Computed values

* Si hopping along Si⁰-Si²⁺-O at a rough Si(001)/SiO2 interface (entry 8: Si-Si 2.30 Å, Si-O-Si 132°): PET-MAD (a learned potential) formation energy with the atom's chemical potential taken in crystalline Si 4.70 eV, migration barrier height ΔE_m 0.0344 eV